Simulation summary

crystal  symmetry  theory  rigidity modulus [GPa]  Young's modulus of elasticity [GPa]
Na2Zn11Al6  R-3m, #166  PBEsol  30  78